First-principles data

monoclinic Na2KPOS3 (Cm, no. 8), biaxially strained by +3% in the (001) plane; r2SCAN; longest O–neighbour distance in the first coordination sphere: 1.532 Å; relative change in the (001) interplanar spacing: -5.923 %
orthorhombic selenium dioxide (SeO2) (Pmc2_1, no. 26), +1% strain applied along the [010] axis; HSE06+D3; longest O–neighbour distance in the first coordination sphere: 1.792 Å
baddeleyite titanium dioxide, biaxially strained by +1.5% in the (001) plane; PBEsol; longest O–neighbour distance in the first coordination sphere: 2.239 Å; relative change in the (001) interplanar spacing: -1.038 %
monoclinic hafnium oxide (P2_1/c, no. 14), sheared by +3.38% between the [001] and [010] axes; r2SCAN (remark: doubtful: two programs disagree under PBEsol); longest O–neighbour distance in the first coordination sphere: 2.290 Å